We ran HSE06 on r²SCAN geometries on a Ga atom (bonded to 4 O; 3.51 Å from the defect) at interstitial H (charge -1; as a hydroxyl; nearest metals Zn at 2.4 Å, Ga at 2.5 Å, In at 2.5 Å, In at 2.8 Å and Ga at 3.2 Å) in low-density a-InGaZnO₄ (ρ = 5.53 g/cm³) (remark: such values missed their lab check; a learned potential made the glass; metals trap two of the electrons, and in HSE06 such forms are almost never as stable as charge +1; includes a lasting rearrangement of the glass) and found that its ⁷¹Ga QCC (C_Q) is -11.5 MHz. When a germanium substitutional on silicon (GeSi) in quartz (SiO₂) in P3₂21 (charge -1, spin 1/2, about C1 symmetry, nucleus: Ge with 4 O at 1.80 to 1.92 Å, part of the defect and with the most spin) is calculated with DFT-HSE06 (remark: a lower, rearranged state exists; the isotropic part lacks core polarization), the a_iso(⁷³Ge) is -766 MHz and the ⁷³Ge dipolar hyperfine constant T (A∥ = a_iso + 2T) is -12.2 MHz. When migration of the titanium interstitial in diamond cubic Si in Fd3̄m (path: the lowest for long-range travel, charge +1) is calculated with DFT-PBEsol (remark: the same calculation in r2SCAN missed its lab check), the lowest principal value of the elastic dipole difference, saddle point minus orientation-averaged ground state (positive = expansive) is 1.0 eV, the middle eigenvalue of ΔP = P_saddle − ⟨P_ground state⟩, with ⟨ ⟩ the average over orientations (positive for lattice expansion) is 6.0 eV and the ΔP_max, largest principal elastic dipole of the transition state after subtracting the orientation-averaged ground-state dipole (positive for dilatation of the crystal) is 8.9 eV. We ran r²SCAN+rVV10//rev-vdW-DF2 on CCH₂CH₂CHCCH₂CHC(ads) → CCH₂CH₂CCCH₂CHC(ads) + H(ads) on the Ir(211) surface (remark: not checked against measurements) and found that its ΔEr (each adsorbed species calculated separately) is -0.73 eV. When Al(NH₃)Cl₃ (solid) (molecular crystal of Pbca symmetry, primitive cell containing 8 formula units) is calculated with r²SCAN+rVV10//rev-vdW-DF2 (remark: the same calculation in rev-vdW-DF2 missed its lab check on differences between like compounds; melting and decomposition are ignored), the decimal logarithm of the saturated vapour pressure in Pa at 25 °C is -4.5, the decimal logarithm of the saturated vapour pressure in Pa at 125 °C is 0.3, the decimal logarithm of the saturated vapour pressure in Pa at 175 °C is 1.8, the decimal logarithm of the saturated vapour pressure in Pa at 225 °C is 3.1 and the T_sub at a vapor pressure of 1 Torr is 459 K. We ran DFT-r2SCAN on C on an interstitial site of the asymmetric 53° grain boundary (12,-10,-2,3)/(-4,-6,10,13) of hcp Ru (site ranked 37 of 123 by stability with a machine-learned interatomic potential (1 = most stable), 0.77 solute atoms/nm²) (remark: not checked against measurements) and found that its segregation energy, E_seg = E(segregated) − E(most stable site in bulk Ru) is -0.74 eV. When a surface Hf atom (bonded to H and 6 O; 1.3 Å below the adsorbate-free surface's top heavy atom) beside reacted SiH3(NiPr2) (split into C6H16NSi (on O) and H (on Hf)) on clean monoclinic HfO₂(1̄11) surface (0.76 nm⁻² coverage) is calculated with r²SCAN ΔSCF on r²SCAN+rVV10 geometries (remark: its lab check passed, but had no case like this; other products may be lower; less sure for a transition metal in a compound), the Hf 4f7/2 CLS relative to the substrate component is -0.27 eV, the initial-state contribution to the Hf 4f7/2 core-level shift relative to the substrate peak is -0.27 eV and the relaxation contribution to the Hf 4f7/2 chemical shift with respect to the substrate peak is 0.00 eV. We ran harmonic transition-state theory on r²SCAN+rVV10//rev-vdW-DF2 on the reaction Mo((CH3)3CN)2(C2H4)Cl* → Mo((CH3)3CN)2Cl* + C2H4* on Mo(110) (remark: the same calculation in rev-vdW-DF2 missed its lab check on barriers) and found that its log10(kf/s⁻¹) at 200 °C is 10.9, its log10(kf/s⁻¹) at 300 °C is 11.3, its log10(kf/s⁻¹) at 400 °C is 11.6 and its log10 of the site-normalized backward rate constant in s⁻¹ at unit coverages, 300 °C is 7.7.